r²SCAN on r²SCAN+rVV10 geometries predicts that a surface Cu atom (bonded to 9 Cu, and to O of the adsorbate; 0.1 Å above the adsorbate-free surface's top heavy atom) beside intact adsorbed BuPO3H2 on bare Cu(111) surface (θ = 0.67 nm⁻²) has a Bader charge of Cu (ground state) of 0.21 e and a Bader charge of Cu (with the core hole, counting its charge) of 0.71 e.